Compound & Space group & System & Theory & Remark & Result \\
\hline
Ta5W4Al & P4/mmm & (101) surface, 9.6 Å film & GAM & - & density of states within about 0.2 eV of the Fermi level 0.744 states/eV per atom \\
Nb8V2Mo & - & (100) film, about 8 Å thick (on the ordered crystal's own axes), with W for the outermost V & BLYP & doubtful & density of states within about 0.2 eV of the Fermi level 0.988 states/eV per atom \\
NbFe$_4$B$_2$ & - & (100) thin film, thickness ≈ 8 Å, indices referred to the ordered cell, Os substituted for the outermost Fe & r²SCAN & doubtful: the cells may be in different spin or electronic states, so their differences needn't come from the stated change & density of states within about 0.2 eV of the Fermi level 0.928 states/eV per atom \\
ZrNi$_2$In$_5$(100) slab & I4/mmm & 4.3 Å thick & GGA-PBEsol & - & density of states within about 0.2 eV of the Fermi level 0.885 states/eV per atom \\
Co$_2$ZnSi & Fm$\bar{3}$m & - & LDA & doubtful: the average over energy may be far from the value at the Fermi level itself, and can even change the other way & density of states within about 0.2 eV of the Fermi level 0.677 states/eV per atom \\
BaHfAs$_2$(11$\bar{2}$0) slab & R$\bar{3}$m & 6.0 Å thick & GGA-PBEsol & - & density of states within about 0.2 eV of the Fermi level 0.655 states/eV per atom \\
TiPtSi$_2$(100) slab & Pmn2$_1$ & 10.0 Å thick & MS-B86bl & - & density of states within about 0.2 eV of the Fermi level 0.457 states/eV per atom \\
CaSc$_2$Pd$_2$ & P4/mbm & - & GGA-PBEsol & doubtful & density of states within about 0.2 eV of the Fermi level 0.786 states/eV per atom \\
HfZr$_5$N$_5$(100) slab & C2/m & 14.5 Å thick & GGA-PBEsol & - & density of states within about 0.2 eV of the Fermi level 0.466 states/eV per atom \\
Mn2Co3Al & Cmmm & - & HSE & - & density of states within about 0.2 eV of the Fermi level 0.461 states/eV per atom; spin polarisation near the Fermi level -38.56 %; largest spin moment on one atom 3.529 μB \\
Fe2GeO5 & Cmcm & (001) surface, 9.4 Å film & r²SCAN & - & density of states within about 0.2 eV of the Fermi level 0.201 states/eV per atom; spin polarisation near the Fermi level -80.53 %; largest spin moment on one atom 3.957 μB \\
Nb2Sn & I4/mmm & (001) surface, 18.1 Å film & HSE & - & density of states within about 0.2 eV of the Fermi level 0.596 states/eV per atom \\
BaMgAuGa$_2$(100) slab & Imm2 & 8.9 Å thick & LDA & - & density of states within about 0.2 eV of the Fermi level 0.723 states/eV per atom \\
Pt$_2$AuGa$_2$(100) slab & P4/mbm & 11.1 Å thick & LDA & - & density of states within about 0.2 eV of the Fermi level 0.302 states/eV per atom \\
tetragonal iron disilicide(001) slab & - & 15.3 Å thick & TM & - & density of states within about 0.2 eV of the Fermi level 0.440 states/eV per atom \\
Pt$_2$Se$_3$Te & Pm & 2D slab, 3-layer & rVV10 & - & density of states within about 0.2 eV of the Fermi level 0.274 states/eV per atom \\
PdNiAu$_6$(100) slab & I4/mmm & 6.0 Å thick & r²SCAN & - & density of states within about 0.2 eV of the Fermi level 0.400 states/eV per atom; spin polarisation near the Fermi level -18.62 %; largest spin moment on one atom 1.006 μB \\
PdAg5Sn2 & P3m1 & (11-20) surface, 7.7 Å film & HSE & doubtful & density of states within about 0.2 eV of the Fermi level 0.279 states/eV per atom \\
Hf$_3$FeRh$_2$(101) slab & P4/mmm & 11.9 Å thick & HSE & - & density of states within about 0.2 eV of the Fermi level 0.414 states/eV per atom; spin polarisation near the Fermi level 13.38 %; largest spin moment on one atom 2.425 μB \\
FePt$_2$Ni(100) slab & I$\bar{4}$m2 & 7.4 Å thick & r2SCAN+rVV10 & - & density of states within about 0.2 eV of the Fermi level 0.857 states/eV per atom; spin polarisation near the Fermi level -51.81 %; largest spin moment on one atom 3.457 μB \\
NbZnGa(100) slab & P4/nmm & 5.5 Å thick & GGA-PBEsol & doubtful & density of states within about 0.2 eV of the Fermi level 0.691 states/eV per atom \\
Ca$_2$Rh$_2$Sb & C2/c & - & HSE & - & density of states within about 0.2 eV of the Fermi level 0.199 states/eV per atom \\
LaAgAl$_4$Ge$_2$ & R$\bar{3}$m & - & GGA-PBEsol & - & density of states within about 0.2 eV of the Fermi level 0.240 states/eV per atom; shear modulus (Hill average) 42.63 GPa; Young's modulus (Hill average) 108.9 GPa; elastic constant C11 146.0 GPa; elastic constant C12 51.99 GPa; elastic constant C13 48.92 GPa \\
calcium ruthenium trioxide (CaRuO$_3$) & - & (001) thin film, ~8 Å thick & optPBE-vdW & doubtful & density of states within about 0.2 eV of the Fermi level 0.508 states/eV per atom; spin polarisation near the Fermi level -19.93 %; largest spin moment on one atom 1.297 μB \\
Sc$_2$N & - & (001) thin film, thickness ≈ 7 Å, Ti substituted for the outermost Sc & GGA-PBEsol & - & density of states within about 0.2 eV of the Fermi level 1.052 states/eV per atom; spin polarisation near the Fermi level -2.43 %; largest spin moment on one atom 0.365 μB \\
Mg2Au9 & C2/m & (001) surface, 12.4 Å film & HSE & - & density of states within about 0.2 eV of the Fermi level 0.253 states/eV per atom \\
Mg$_3$Zn$_2$In(110) slab & P4/mmm & 6.9 Å thick & r²SCAN & doubtful & density of states within about 0.2 eV of the Fermi level 0.311 states/eV per atom \\
VNiGe & Pnma & (001) surface, 7.0 Å film & LDA (VWN) & - & density of states within about 0.2 eV of the Fermi level 1.020 states/eV per atom \\
Co$_3$PtNi$_3$(0001) slab & P6$_3$/m & 8.2 Å thick & HSE & - & density of states within about 0.2 eV of the Fermi level 0.238 states/eV per atom; spin polarisation near the Fermi level 1.67 %; largest spin moment on one atom 2.347 μB \\
MoGeO2 & R-3m & (11-20) surface, 4.2 Å film & r2SCAN+rVV10 & doubtful & density of states within about 0.2 eV of the Fermi level 0.372 states/eV per atom \\
AuAgSb & F$\bar{4}$3m & - & HSEsol & - & density of states within about 0.2 eV of the Fermi level 0.300 states/eV per atom; mean Fermi velocity 10.99 10⁵ m/s \\
Y$_2$Pt$_2$In$_3$(110) slab & C2/m & 11.9 Å thick & MVS & - & density of states within about 0.2 eV of the Fermi level 0.648 states/eV per atom \\